Computed values

DFT (r2SCAN) predicts that AlZnMgCa (space group #216) (at 6 GPa) has a mean atomic volume of 19.0 Å3/atom.

hybrid DFT (HSE06) predicts that Nb3Se (space group #223) has a B0 of 181 GPa.

WC predicts that B4PAsSb2 (space group #38) has a me* of 0.31 m0.

rev-vdW-DF2 predicts that InSnPSe (space group #156) has a G_VRH of 19.48 GPa, a VRH Young's modulus of 48.35 GPa, an elastic stiffness constant C11 of 84.25 GPa, an elastic stiffness constant C12 of 21.62 GPa, an elastic stiffness constant C13 of 19.30 GPa and an elastic stiffness constant C33 of 29.04 GPa.

vdW-DF3-opt2 gives TaHfF6 (space group #225) (remark: doubtful: a missing or small moment may come from starting with too little spin, or none) a near-Fermi-level density of states (DOS, window half-width ≈ 0.2 eV) of 1.064 states/eV per atom, an elastic stiffness constant C11 of 270.6 GPa, an elastic stiffness constant C12 of 19.88 GPa and an elastic stiffness constant C44 of -17.49 GPa.

DFT (PBEsol) predicts that Ni3Co (space group #166) has a mean atomic volume of 10.4 Å3/atom.

SevenNet-0 (machine-learned potential) predicts that Cd2YPO6 (space group #148) has a mean atomic volume of 11.6 Å3/atom.

DFT (PBEsol) predicts that InScN2 (space group #166) (+0.75% biaxial strain in the (0001) plane) has a mean atomic volume of 12.0 Å3/atom.